Simulation summary

Formula & Case & Functional & Principal ¹³C hyperfine coupling constant of smallest magnitude [MHz] & Intermediate-magnitude principal value of the ¹³C hyperfine tensor [MHz] & Largest-magnitude principal value of the ¹³C hyperfine tensor [MHz] & Core spin-polarisation contribution to the ¹³C Fermi contact term [MHz] \\
\hline
cubic diamond (C) & Ru$_{\mathrm{C}}$ center, charge +1, spin 1/2, about D2d symmetry, nucleus: C with 3 C at 1.51 to 1.52 Å and 1 Ru at 1.82 Å, 1.82 Å from the atom with the most spin, mean of 4 alike & HSE06 & -11.4 & -15.3 & -15.7 & 1.91 \\